Task: estimate the DFT (r2SCAN) result for Be3Al2C3 (R3m).
Answer: magnetic moment per atom 0.00 μB/atom

Q: What does DFT (r2SCAN) give for triclinic Sr6Nb4O15 (P-1)?
A: The formation enthalpy is -3.12 eV per atom.

Q: What does DFT (r2SCAN) give for orthorhombic MgAl(PO4)F2 (Pna21)?
A: The calculated density is 3.45 g/cm3, the ΔE vs. competing phases is 29 meV atom⁻¹ and the crystal binding energy relative to isolated atoms is 5.57 eV per atom.

Q: What does r2SCAN+rVV10 give for rhombohedral CmPS3 (R-3c)?
A: The calculated density is 6.33 g/cm3, the ΔE vs. competing phases is 327 meV atom⁻¹, the crystal binding energy relative to isolated atoms is 4.37 eV per atom and the electronic density of states at the Fermi level N(E_F) is 0.01 per eV per atom.